According to transition-state theory on optB88-vdW//r2SCAN+rVV10, tetrakis(dimethylamido)hafnium adsorbed on a full inhibitor layer of butylphosphonic acid (bound by BuPO3H2 → PC4H10O3* + ½ H2; 5.9 per nm²) on bare Mo(110) surface (1.54 nm² surface unit cell, gas-phase pressure of 10 Pa) (remark: not checked against measurements; with estimated vibrations) has a log10 θ_eq of the intact molecule at 250 °C, neglecting reactions of -9.0.
At the transition-state theory on rev-vdW-DF2//r2SCAN+rVV10 level, the reaction RuO4 → RuO3* + O* at a full inhibitor layer of methanesulfonic acid (bound by MeSO3H → CH3SO3* + ½ H2; 5.7 per nm²) on bare Ru(0001) surface (1.57 nm² surface unit cell, gas-phase pressure of 10 Pa) (remark: not checked against measurements; each molecule is taken to wait as the bound ion; from a constrained structure, not a true saddle; includes a rearrangement of the surface; its electronic state is in doubt; the adsorbed precursor is ionized, so this holds only at about one per cell; the inhibitors move aside, over an unknown barrier; the top may be a constrained point on the way into the layer; with estimated vibrations) shows a log10 of the net rate per site in s⁻¹ at 150 °C, ignoring competing reactions of -18.3, a log10 of the net rate per site in s⁻¹ at 250 °C, ignoring competing reactions of -12.5 and a log10 of the net rate per site in s⁻¹ at 350 °C, ignoring competing reactions of -8.8.
According to r2SCAN+rVV10//rev-vdW-DF2, SiF3 adsorbed on Si/Ti-terminated Ti5Si3(0001) (remark: the same calculation in rev-vdW-DF2 missed its lab check; run without spin, with rev-vdW-DF2's change with spin added; the program warned about an electronic state) has a formation energy E_f with respect to gaseous HF, SiH4 and H2 of -5.85 eV.
At the TASK on r2SCAN geometries level, heavily doped InP (F-43m) with 3.12% substitution of P by O ([O] = 6.1×10²⁰ cm⁻³) (neutral dopants in a periodic supercell, lattice constants fixed at the undoped r2SCAN+rVV10 values, without SOC) (remark: not checked against measurements; its carriers are neither clearly free nor bound; the conduction band edge is ill-defined) shows a doping-induced shift ΔE of the lowest sublevel of the split CB edge for minority-spin electrons of -0.738 eV, a spectral weight of the lowest minority-spin CBM-derived level of 47 %, an energy shift on doping of the second-lowest component of the split conduction band minimum in the minority-spin channel of 0.309 eV and a spectral weight of the next-to-lowest minority-spin level formed by the splitting of the bottom of the conduction band of 44 %.
According to rev-vdW-DF2, the band of the N-C stretch of CH2 bonded to C and N (mixed with the rock of CH3 bonded to C; the lower in wavenumber of 2 such; one mode per cell) at the reacting site after the step O-H* + Hf(NEtMe)4 → O-Hf(NEtMe)3* + HNEtMe on (101)-oriented alpha-cristobalite SiO2 with 4.9 Q3 Si-OH surface sites per nm² (1.6 nm² surface cell) (remark: not checked against measurements; the product may have lower forms) has an integrated IR absorption intensity per cell, polarised along the surface normal of 61 km/mol.
According to PBEsol (partly with r2SCAN force constants) + T-matrix and Boltzmann transport, germanium replacing magnesium in MgO in Fm-3m, cubic (with 1 × 10²⁰ cm⁻³ of charge-neutral defects) (remark: the same calculation in r2SCAN missed its lab check) has a ⟨τ_ph-def⁻¹⟩ at 2 THz (mass difference only) of 0.51 ns⁻¹, a ⟨τ_ph-def⁻¹⟩ at 3 THz (mass difference only) of 4.0 ns⁻¹, a ⟨τ_ph-def⁻¹⟩ at 4 THz (mass difference only) of 28 ns⁻¹, a ⟨τ_ph-def⁻¹⟩ at 6 THz (mass difference only) of 150 ns⁻¹, a ⟨τ_ph-def⁻¹⟩ at 8 THz (mass difference only) of 31 ns⁻¹ and a ⟨τ_ph-def⁻¹⟩ at 12 THz (mass difference only) of 18 ns⁻¹.
According to HSE06 on r2SCAN geometries, an O atom (bonded to 3 In at 2.09 to 2.16 Å) in In-Zn-O in the amorphous phase (In:Zn at. ratio 5:1) (pristine structure from quench run 2) (remark: such values missed their lab check; a learned potential made the glass) has a NQCC C_Q for ¹⁷O of -2.00 MHz.
At the transition-state theory on rev-vdW-DF2//r2SCAN+rVV10 level, HfCl4 adsorbed on a full inhibitor layer of trimethoxy(propyl)silane (bound by Si(nPr)(OMe)3 + H* → SiC5H13O2* + CH4O; 2.3 per nm²) on hydroxylated monoclinic ZrO2(-111) facet bearing 4.5 bridging OH groups per square nanometer (1.33 nm² surface unit cell, gas-phase pressure of 10 Pa) (remark: not checked against measurements; with estimated vibrations) shows a log10 θ_eq of the intact molecule at 250 °C, neglecting reactions of -10.3.
At the r2SCAN level, a Ga atom (bonded to 5 O and 1 H; to 5 O without the defect; 1.84 Å from the defect) at an O vacancy holding one H (charge -1; as H on metal; the missing O was bonded to 2 In and 2 Ga; nearest metals Ga at 1.9 Å, Ga at 2.4 Å, In at 2.5 Å, In at 2.6 Å and In at 2.7 Å) in In-Ga-O in the amorphous phase (In:Ga at. ratio 1:2) (remark: such values missed their lab check; a learned potential made the glass; metals trap two of the electrons, and in HSE06 such forms are almost never as stable as charge +1) shows a ⁷¹Ga quadrupolar coupling constant C_Q of -13.8 MHz and an asymmetry parameter η of the electric field gradient tensor of 0.76.
At the PBE0-D3(BJ)//ωB97X-D3(BJ) level, the reaction GaHBr2(g) + e⁻ → GaBr2⁺(g) + H⁻(g) + e⁻ (remark: not checked against measurements) shows a reaction threshold energy from thermochemistry at 0 K of 10.30 eV.
According to LAK on r2SCAN geometries, an O atom (bonded to 1 In, 1 Ga and 2 Zn at 1.97 to 2.14 Å) in amorphous InGaZnO4 quenched at 3 K/ps (pristine structure from quench run 1) (remark: such values missed their lab check; a learned potential made the glass) has a NQCC C_Q for ¹⁷O of -0.97 MHz.
At the transition-state theory on r2SCAN+rVV10 level, the reaction MoF6 → MoF5* + F* at a full inhibitor layer of aniline (bound by aniline → C6H6N* + ½ H2; 4.5 per nm²) on bare (100) face of TiN (1.78 nm² surface unit cell, gas-phase pressure of 10 Pa) (remark: not checked against measurements; from a constrained structure, not a true saddle; the adsorbed precursor is ionized, so this holds only at about one per cell; the rate leaves out the wait in a deeper state, so may be far too fast; the top may be a constrained point on the way into the layer; with estimated vibrations) shows a log10 of the net rate per site in s⁻¹ at 250 °C, ignoring competing reactions of -3.8, a log10 of the net rate per site in s⁻¹ at 400 °C, ignoring competing reactions of -2.8 and a log10 of the net rate per site in s⁻¹ at 550 °C, ignoring competing reactions of -2.1.
At the PBEsol ΔSCF on r2SCAN+rVV10 geometries level, an O atom (in ClMoO2; bonded to Mo, and to W of the surface) of the adsorbed product of the step MoO2Cl2 → MoO2Cl* + Cl* on pristine W(110) (coverage = 0.88/nm2) (remark: its lab check passed, but had no case like this; the product may have lower forms) shows an O 1s BE (vs. E_F, one-point calibration to experiment) of 530.21 eV.
According to ωB97M-V without VV10//ωB97X-D3(BJ), gaseous SnH2(vinyl) (name: dihydrido(vinyl)tin) (remark: not checked against measurements) has a mean static electronic polarisability of 10.7 Å3.
According to HSE06, a C DB backed by three Si atoms near the 4H-SiC(0001)/Al2O3 interface (1.0 Å into the 4H-SiC from its (000-1) carbon-face interface with Al2O3 (interface 2)) (remark: one site in one model; this method failed its lab check) has an effective correlation energy U (negative for negative-U behavior), charge state 0 of 1.59 eV.
According to r2SCAN+rVV10//rev-vdW-DF2, MoCl3* → MoCl2* + Cl* on the Si-terminated Mo5Si3(110) surface (remark: the same calculation in rev-vdW-DF2 missed its lab check) has a barrier height from the adsorbed reactant to the transition state of 0.63 eV.
According to r2SCAN+rVV10, initially bare Al(110), after adsorbing 13.3 O per nm² (0.90 nm² cell) (remark: a rebuilt layer, which a real surface needn't reach) has an initial mean Bader charge on lifted surface Al with 4 bonds to added O of -0.04 e, an average Bader charge after modification on lifted surface Al bonded to 4 added O of 2.57 e, a mean length before the modification step of the back bonds to aluminum that remain intact, at a lifted surface aluminum atom bonded to 4 of the added oxygen atoms of 2.805 angstrom and an Al–Al distance following modification, averaged over the intact back bonds of a lifted surface Al carrying 4 added O of 2.831 angstrom.
According to CCSD(T)//PBE0-D3(BJ), the gas-phase reaction GeCl3(OiPr) → GeHCl3 + Me2CO (remark: not checked against measurements) has a 298 K reaction enthalpy of 92.0 kJ/mol.
At the PBE0-D3(BJ) level, the gas-phase reaction BMe(NH2)2 → B(NH2)2 + Me (remark: not checked against measurements) shows a bond dissociation enthalpy at 298 K of 425.4 kJ/mol and a molar reaction entropy Δ_rS_m at 298 K and 1 bar of 160 J/(mol K).
According to r2SCAN+rVV10, a free-standing (111) film of 5 cation layers cut from monoclinic (P21/c) Hf0.5Zr0.5O2 (Hf and Zr in alternate planes, with 3 NH3 taken up on each face per 49 Å² cell) (remark: not checked against measurements; sensitive to the arrangement of H; the k-mesh can miss a band edge) has an electron affinity E_ea of the termination with the higher vacuum energy, using the bulk conduction band edge of 0.82 eV and a χ (bulk CBM, lower-E_vac side) of 0.23 eV.
At the r2SCAN+rVV10 level, Cu2 supported on (2×1)-reconstructed Si0.5Ge0.5(100) with a single H bonded to each atom of every surface dimer (non-reacted adsorption configuration) (remark: this method missed its lab check; an atom lies within the surface; rests on an intact structure that is metastable against reacting with the surface) shows an energy of the heaped or upright form less the flat-lying form of 0.37 eV.
According to r2SCAN-D4//ωB97X-D3(BJ), the gas-phase ion-pair formation e⁻ + GeMe3(vinyl) → GeMe2(vinyl)⁺ + CH3⁻ + e⁻ (remark: not checked against measurements) has a reaction threshold energy from thermochemistry at 0 K of 9.52 eV.
According to HSE06-D3(BJ)//r2SCAN+rVV10 with a CCSD(T) cluster correction, the etch step (*O)2(*SiH)SiH + HCl(g) → (*O)(*SiH)SiHCl + *OH (HCl breaking the Si-O back bond; O inserted in two of its back bonds) on H-terminated Si(100)-(2×1) (one H per dimer atom) (cell area 1.18 nm²) (remark: r2SCAN+rVV10 missed its lab check on barriers) has a barrier height ΔE‡ above the adsorbed pre-reaction complex of 0.80 eV, a transition state energy E_TS referenced to the free reactants of 0.53 eV, a reverse barrier of 0.53 eV and an overall energy barrier (largest rise from any state to a later one) of 0.80 eV.
According to HSE06 ΔSCF, an N atom (bonded to 3 Si at 1.78 to 1.84 Å; 2.4 Å from the defect's centre; 2.5 Å into the amorphous Si3N4 from the interface) at an N vacancy (charge -1; 3.3 Å into the amorphous Si3N4 from the interface) in a stack of Si3N4 on Si(001) (remark: atoms' shifts narrowly missed their lab check; one small model of the interface) has a N 1s core-level shift (CLS) referenced to the same atom in the defect-free cell of -1.91 eV.
According to r2SCAN+rVV10 with HSE06 band edges, phosphorus replacing molybdenum in 2H-MoTe2 (growth conditions chosen to minimise the dopant's formation energy, chemical potentials of -0.53 eV (P) and -0.92 eV (Mo) referenced to the elements) (remark: not checked against measurements) has a formation energy in the +1 charge state with the Fermi level at the valence band maximum of 2.39 eV, a formation energy in the 0 charge state with the Fermi level at the valence band maximum of 2.68 eV, a formation energy in the -1 charge state with the Fermi level at the valence band maximum of 3.35 eV, a formation energy in the -2 charge state with the Fermi level at the valence band maximum of 4.58 eV, a formation energy in the -3 charge state with the Fermi level at the valence band maximum of 6.08 eV and a formation energy for E_F in the middle of the band gap of 2.68 eV.
At the PBEsol level, SiC in F-43m, cubic (under (111)[11-2] shear, all other stress components relaxed) (remark: not checked against measurements; another distortion may set in much earlier) shows an engineering shear strain at peak shear stress of 42 %.
According to ωB97M-V//ωB97X-D3(BJ), the gas-phase ion-pair formation e⁻ + SiMe(NHMe) → Si(NHMe)⁺ + CH3⁻ + e⁻ (remark: not checked against measurements) has a reaction threshold energy from thermochemistry at 0 K of 9.58 eV.
At the RPBE-D3//r2SCAN+rVV10 level, Al(NMe2)3 adsorbed on β-Si3N4(0001) with 6.0 NH2 and 6.0 NH per nm² (coverage 0.67 per nm², intact) (remark: not checked against measurements; counts from the monomer, though the vapour can be largely dimers) shows an E_slab+ads − E_slab − E_ads,free of -1.34 eV.
According to one-shot HSE06 on r2SCAN+rVV10 orbitals and geometries, the 6-cation-layer CeO2(100) slab (fluorite, Fm-3m) in vacuum (after adsorption of 4 H2O per 29 Å² on each of the two surfaces) (remark: the same calculation in r2SCAN+rVV10 missed its lab check) has an E_surf (mean of both faces, relative to the crystal and free H2O at 0 K) of -0.53 J m⁻² and an average adsorption energy E_ads per H2O molecule, referenced to the clean slab (negative if favourable) of -0.937 eV.
According to r2SCAN+rVV10, the reaction N-H* + HfCl4 → N-HfCl3* + HCl on AlN(0001), with NH2 on three in four of the top Al atoms and NH3 on the rest (1.00 nm² cell) (remark: the polar slab has an unscreened field) has a bond distance of the new Hf-N bond in the final state of 2.31 angstrom.
At the r2SCAN+rVV10//rev-vdW-DF2 level, the reaction Ru(acac)3(g) + 15 SiHCl3(g) → RuSi(s) + 15/2 SiCl4(g) + 13/2 SiCl2(g) + 15/2 C2H2(g) + 7/2 H2(g) + 2 HCl(g) + 6 H2O(g) (acac: acetylacetonate) (remark: this method missed its lab check, putting depositions too far uphill) shows an electronic energy of reaction of 30.08 eV, a reaction free energy at 200 °C with each gas at 1 bar of 16.91 eV, a reaction free energy at 300 °C with each gas at 1 bar of 14.39 eV and a reaction free energy at 400 °C with each gas at 1 bar of 11.88 eV.
According to DD-RSH-CAM, a copper interstitial in α-quartz GeO2 (remark: a lower state may be missing; the carriers may be the host's own; a charge may not be stable; a further charge may be stable; this method missed its lab check) has a highest stable charge q of 3 e.